Calculated properties

Q: What does rev-vdW-DF2 give for the reaction Ru(EtCp)(dmpd)* → Ru(CH3C(CH2)CHC(CH2)CH2)(EtCp)* + H* on Ru(10-15) (dmpd: 2,4-dimethylpentadienyl) (remark: the barrier may be far too high, as the path may not begin at the reactant's lowest pose)?
A: The length of the breaking C-H bond in the transition state is 1.41 Å, the ν‡ (magnitude of the imaginary frequency, fixed slab) is 833 cm⁻¹, the total net Bader charge of the adsorbed species in the TS geometry is -0.40 e and the zero-point energy correction to the forward activation energy is -0.13 eV.

Q: What does rev-vdW-DF2 give for the loss of one H atom from adsorbed CHC to the Al/Rh-terminated RhAl(110) surface, leaving C2* and H*?
A: The length of the breaking C-H bond in the transition state is 1.57 Å, the ν‡ (magnitude of the imaginary frequency, fixed slab) is 1044 cm⁻¹, the total net Bader charge of the adsorbed species in the TS geometry is -1.27 e and the zero-point energy correction to the forward activation energy is -0.14 eV.